DFT results

- CrTi5N6 (space group C2/m): r2SCAN meta-GGA 3d-projected electron count per Cr site in the occupied bands 4.4, DOS-weighted average of E − EF over occupied Cr 3d states -3.72 eV, 3d-projected electron count per Ti site in the occupied bands 2.4, DOS-weighted average of E − EF over occupied Ti 3d states -4.07 eV, 2p-projected electron count per N site in the occupied bands 4.2, DOS-weighted average of E − EF over occupied N 2p states -5.55 eV
- Pd3Au13 (space group Amm2): r2SCAN meta-GGA 4d-projected electron count per Pd site in the occupied bands 9.5, DOS-weighted average of E − EF over occupied Pd 4d states -2.09 eV, 5d-projected electron count per Au site in the occupied bands 9.8, DOS-weighted average of E − EF over occupied Au 5d states -4.16 eV
- Na2Ce2US6 (space group C2/m): r2SCAN+rVV10 5d-projected electron count per Ce site in the occupied bands 1.7, 4f-projected electron count per Ce site in the occupied bands 1.2, occupied Ce 4f band centre relative to the VBM -0.34 eV, 6d-projected electron count per U site in the occupied bands 2.3, 5f-projected electron count per U site in the occupied bands 2.8, occupied U 5f band centre relative to the VBM -1.42 eV
- Gd(TeO3)F (space group P21/m): r2SCAN meta-GGA 5d-projected electron count per Gd site in the occupied bands 1.1, occupied Gd 5d band centre relative to the VBM -3.30 eV, 4f-projected electron count per Gd site in the occupied bands 7.1, occupied Gd 4f band centre relative to the VBM -2.39 eV, 5s-projected electron count per Te site in the occupied bands 1.3, occupied Te 5s band centre relative to the VBM -7.87 eV
- Ba4SrAg2 (space group P21/m): r2SCAN meta-GGA 5p-projected electron count per Ba site in the occupied bands 6.0, DOS-weighted average of E − EF over occupied Ba 5p states -14.66 eV, 4d-projected electron count per Ag site in the occupied bands 9.9, DOS-weighted average of E − EF over occupied Ag 4d states -4.95 eV
- CdZn2(PO4)2 (space group P-1): r2SCAN meta-GGA 4d-projected electron count per Cd site in the occupied bands 9.9, occupied Cd 4d band centre relative to the VBM -6.66 eV, 3d-projected electron count per Zn site in the occupied bands 10, occupied Zn 3d band centre relative to the VBM -4.08 eV, 3p-projected electron count per P site in the occupied bands 1.0, occupied P 3p band centre relative to the VBM -5.29 eV
- FeCo3 (space group P4/nmm): r2SCAN meta-GGA 3d-projected electron count per Fe site in the occupied bands 6.7, DOS-weighted average of E − EF over occupied Fe 3d states -3.32 eV, 3d-projected electron count per Co site in the occupied bands 7.7, DOS-weighted average of E − EF over occupied Co 3d states -3.12 eV
- Ca3CuAu6Ge4 (space group Imm2): r2SCAN meta-GGA 3d-projected electron count per Cu site in the occupied bands 9.8, DOS-weighted average of E − EF over occupied Cu 3d states -2.62 eV, 5d-projected electron count per Au site in the occupied bands 9.7, DOS-weighted average of E − EF over occupied Au 5d states -4.89 eV, 4s-projected electron count per Ge site in the occupied bands 1.6, DOS-weighted average of E − EF over occupied Ge 4s states -8.67 eV
- La2Rh4Zn3 (space group Cmce): r2SCAN meta-GGA 3d-projected electron count per Zn site in the occupied bands 10, DOS-weighted average of E − EF over occupied Zn 3d states -7.01 eV
- PdPaI6 (space group C2/m): r2SCAN+rVV10 4d-projected electron count per Pd site in the occupied bands 9.2, occupied Pd 4d band centre relative to the VBM -1.88 eV, 6d-projected electron count per Pa site in the occupied bands 2.8, 5f-projected electron count per Pa site in the occupied bands 1.7, occupied Pa 5f band centre relative to the VBM -1.66 eV, 5p-projected electron count per I site in the occupied bands 5.1
- Eu2W3O12 (space group C2/c): r2SCAN meta-GGA 5d-projected electron count per Eu site in the occupied bands 1.1, occupied Eu 5d band centre relative to the VBM -3.13 eV, 4f-projected electron count per Eu site in the occupied bands 6.1, occupied Eu 4f band centre relative to the VBM -0.86 eV, 5d-projected electron count per W site in the occupied bands 3.1, occupied W 5d band centre relative to the VBM -3.88 eV
- Pd5AuIn4 (space group P4/mmm): r2SCAN meta-GGA 4d-projected electron count per Pd site in the occupied bands 9.4, DOS-weighted average of E − EF over occupied Pd 4d states -3.18 eV, 5d-projected electron count per Au site in the occupied bands 9.7, DOS-weighted average of E − EF over occupied Au 5d states -4.22 eV, 5s-projected electron count per In site in the occupied bands 1.0, DOS-weighted average of E − EF over occupied In 5s states -6.81 eV
- La2Ag4InGa3 (space group P-4m2): r2SCAN meta-GGA 5s-projected electron count per In site in the occupied bands 1.2, DOS-weighted average of E − EF over occupied In 5s states -5.67 eV, 5p-projected electron count per In site in the occupied bands 2.2, DOS-weighted average of E − EF over occupied In 5p states -2.70 eV, 4s-projected electron count per Ga site in the occupied bands 1.3, DOS-weighted average of E − EF over occupied Ga 4s states -6.29 eV
- hexagonal RbZnF3: r2SCAN meta-GGA 4p-projected electron count per Rb site in the occupied bands 6.0, occupied Rb 4p band centre relative to the VBM -7.60 eV, 3d-projected electron count per Zn site in the occupied bands 10, occupied Zn 3d band centre relative to the VBM -3.09 eV, 2p-projected electron count per F site in the occupied bands 5.8, occupied F 2p band centre relative to the VBM -2.29 eV
- Pd8AuGa2 (space group Immm): r2SCAN meta-GGA 4p-projected electron count per Ga site in the occupied bands 2.0, DOS-weighted average of E − EF over occupied Ga 4p states -3.71 eV
- Lu2Fe12P7 (space group P-6): r2SCAN meta-GGA 5d-projected electron count per Lu site in the occupied bands 2.6, 4f-projected electron count per Lu site in the occupied bands 14, DOS-weighted average of E − EF over occupied Lu 4f states -4.82 eV, 3d-projected electron count per Fe site in the occupied bands 6.8, DOS-weighted average of E − EF over occupied Fe 3d states -2.68 eV, 3p-projected electron count per P site in the occupied bands 3.8